[rev-vdW-DF2//r2SCAN+rVV10] clean amorphous HfO2 surface, etch step Br2(g) → Br (on 1 Hf and 1 O) + Br (on 1 Hf) (Br2 breaking its Br-Br bond), cell area 1.19 nm² (remark: not checked against measurements; one patch of a glass that a learned potential made): product energy with respect to the separated reactants = -0.84 eV, E_product − E_reactants for the same dissociation (reactants separated, product the lowest in energy found and possibly bonded otherwise than written) = -1.30 eV
[DFT-HSE06] m-zirconium dioxide, As_O center, O site with 3 Zr ligands, mean bond length 2.09 Å, net spin moment 0 μB when the charge is +1 and 1 μB when it is 0, metastable geometry at charge +1 (remark: it has rearranged away from the named sites; one charge is never the lowest (negative U); such energies were too low in their lab check): vertical emission energy for recombination of a conduction band electron with the defect in charge state +1 = 0.10 eV, E_abs for electron photoemission to the conduction band from q = 0 (vertical) = 3.29 eV
[r2SCAN+rVV10//rev-vdW-DF2] transfer of a (CH3)3CN ligand from adsorbed Mo((CH3)3CN)2(N(CH3)2)2 to the Mo(321) surface, giving Mo((CH3)3CN)(N(CH3)2)2* + (CH3)3CN*, with 16.2 B atoms per nm² already adsorbed, A = 1.67 nm² (remark: the same calculation in rev-vdW-DF2 missed its lab check on clean surfaces' barriers; the barrier may be far too high, as the path may not begin at the reactant's lowest pose; the surface itself rearranges; only an estimate, as no saddle converged; the clean surface's value is doubtful): change in apparent activation energy relative to the clean surface, both measured from the gas phase = 1.69 eV
[r2SCAN+rVV10] amorphous SiOCN containing 11 atomic percent hydrogen (modeled as Si40O40N18C10H14), reaction Si-N + HBr → Si-Br + H-N of one molecule with one Si-N bond, with the molecule beside the bond before reaction, for one typical 1.73 Å Si–N bond, attacked Si bonded to 3 O and 1 N, leaving N to 3 Si at 115° and 122° to the bond (remark: the glass is a bond-switching model): leaving-group distance d(Si–N_lg) at the attacked Si = 1.73 Å, r(Si_attacked–Br_molecule) = 4.32 Å, interatomic distance between the reacting molecule's Br and the migrating H = 1.45 Å, distance between the leaving N and the transferred H = 4.34 Å
[harmonic transition-state theory on rev-vdW-DF2] the reaction Pt(CH2CHCH2)2* → Pt(CH2CHCH2)(CH2CHCH)* + H* on Si-terminated PtSi(011) (axes b < a < c) precovered with 2.5 H per nm², 1.58 nm² cell (remark: this method missed its lab check on clean surfaces' barriers; the barrier may be too low, as DFT didn't follow the whole path; may be too fast, as any rise to the separated fragments isn't counted): log10 of the forward rate constant in s⁻¹ at 200 °C = 4.7, log10 of the forward rate constant in s⁻¹ at 300 °C = 6.1, log10 of the forward rate constant in s⁻¹ at 400 °C = 7.2, log10(sr) at 300 °C, with sr the reactive sticking coefficient without blocking by the layer = 0.0
[binary-encounter-Bethe (BEB) theory on G0W0 levels//ωB97X-D3(BJ)] gaseous Si(CF3)4, name: tetrakis(trifluoromethyl)silane (remark: not checked against measurements): total electron-impact ionization cross section Q_ion(200 eV) = 19.9 Å², total electron-impact ionization cross section Q_ion(500 eV) = 13.3 Å², total electron-impact ionization cross section Q_ion(1000 eV) = 8.52 Å²
[r2SCAN+rVV10] α-cristobalite SiO2(101) with 4.9 single silanols per nm², band of the bend of OH bonded to Hf (mixed with the bend of OH bonded to Hf and Si; one mode per cell) at the reacting site after the step Hf-O-H* + SiCl4 → Hf-O-SiCl3* + HCl (earlier: HfCl4 binds at O-H and loses Cl as HCl, then H2O replaces the grafted group's Cl with OH, releasing HCl (three times)), 1.6 nm² cell (remark: the product may have lower forms; less sure, as it couples to atoms that were held): fraction of the band's vibrational character from the assigned motion = 39 %
[DD-r2SCAN] ordered Hf0.5Zr0.5O2 in Pc, F_O-Ti_Hf, ordered phase of the alloy, minimum-energy defect configuration at each q (remark: not checked against measurements): relaxation volume in charge state -1 with the Fermi level at the valence band maximum = 2.8 Å^3, charge-state -1 relaxation volume, Fermi level pinned to the conduction band edge = 0.6 Å^3
[PBEsol ΔSCF on r2SCAN geometries] corundum (aluminum oxide), Y_Al-V_Al, charge -3, atom: O with 2 Al at 1.71 to 1.79 Å and 1 Y at 1.98 Å, 2.0 Å from the defect (remark: such values missed their lab check): O 1s core-level shift (CLS) referenced to the ideal bulk crystal = -2.44 eV
[optB86b-vdW] monolayer PtSe2 on a polar monolayer of CuBiP2Se6, √3×√3 on 1×1 cells, rotated by 30°, the polar layer strained to fit, the polar layer's dipole away from PtSe2, which lies on its side without the Cu (remark: not checked against measurements): VBM energy with the top-side vacuum level set to zero = -5.730 eV, conduction band edge with respect to the vacuum level above the slab = -4.633 eV
[ωB97X-D3(BJ)] the gas-phase protolysis GeCl2F2 + HF → GeClF3 + HCl: molar activation entropy from infinitely separated reactants along the singlet reaction path at 1 bar and 298 K = -138.2 J/(mol K), ZPE contribution to ΔH‡ relative to the separated reactants on the singlet surface = -2.2 kJ/mol
[rev-vdW-DF2] CoH(PF3)4 on Co/Si-terminated CoSi(100) with 6.4 preadsorbed Cl atoms/nm², A = 1.56 nm² (remark: this method missed its lab check on clean surfaces): adsorption energy ΔE_ads (exothermic negative) = -0.50 eV, coverage-induced change in adsorption energy from the clean surface (positive if weaker) = 0.21 eV
[transition-state theory on RPBE with r2SCAN+rVV10's prefactor] single Mg adatom on the Ta(110) surface (remark: the same calculation in r2SCAN+rVV10 missed its lab check on barriers; only a scale, as the barrier is under 3 kT): jump rate per path along the easiest diffusion direction at 250 °C = 1.6e+11 s⁻¹, jump rate per path along the easiest diffusion direction at 400 °C = 2.7e+11 s⁻¹
[DFT-PBEsol] Al2Ti in Cmmm, C_Al-derived rearranged defect, initial site: Al, Wyckoff 2b, setting with a shorter than b (remark: not checked against measurements; a host atom left its site as it relaxed): defect formation energy relative to the lowest-energy C site at the Al-rich limit where a native defect becomes spontaneous = 1.94 eV, defect formation energy relative to the lowest-energy C site at the Ti-rich limit where a native defect becomes spontaneous = 1.20 eV, E_f − E_f,min for C sites at mid-range chemical potentials = 1.57 eV
[DFT-HSE06] gallium arsenide, Zn_Ga-V_As, most favourable atomic arrangement for each defect charge: relaxation volume in charge state 0 = -9.5 Å^3, minimum dE_f/dε over defect orientations for biaxial tensile strain in the (001) plane, charge state 0 = 21 meV/%, biaxial strain coefficient of the defect formation energy ((001) plane, tensile positive), highest value over all orientations, charge state 0 = 107 meV/%, minimum ∂E_form/∂ε over orientations, uniaxial tension along [110] with lateral relaxation, charge state 0 = 2 meV/%, strain derivative of the defect formation energy for uniaxial stress along [110] (tensile strain positive), charge state 0, maximum over defect orientations = 103 meV/%
[DFT-r2SCAN] beta-silicon nitride, V_N-H_i, nitrogen site having 3 silicon neighbours, mean distance 1.73 Å, excess of spin-up over spin-down worth 0 μB at charge +2 and 1 μB at charge +1 (remark: one charge is never the lowest (negative U); such barriers missed their lab check, and real ones can be far lower): ΔEb for hole capture, q = +1 (classical, from potential energy curves along the configuration coordinate) = 0.00 eV, hole capture barrier from Marcus theory (initial charge state +1) = 0.02 eV